First-principles data

Crystal & Space group & System & Functional & Remark & Result \\
\hline
CuIn2O4 & Fd-3m & neutral In self-interstitial, vs. pure elements, 28 atoms/cell & r²SCAN & doubtful: it includes the strain energy of another functional's geometry & ΔE_f -2.76 eV \\
MgCd7S4Te2Se2 & Pm & - & PET-MAD-S 1.6+D3(BJ) (machine-learned potential) & - & compression modulus 52 GPa \\